{"compound": "monoclinic Ba2P2Se6", "space_group": "P2_1/c", "method": "HSE06 with spin-orbit coupling where it matters, at 300 K", "hole density-of-states effective mass (HSE06) [m_e]": 3.47, "HSE06 electron DOS mass [m_e]": 2.49}